Computed values

Within GGA-PBEsol, Sr₄Zn₂SbAsBi₂ (Cm) (remark: doubtful: the cell and its end members may not have kept one structure) is found to have an energy relative to the composition-weighted average of Sr₂ZnAsBi and Sr₂ZnSbBi in their Cmc21 forms of 10.85 meV per atom.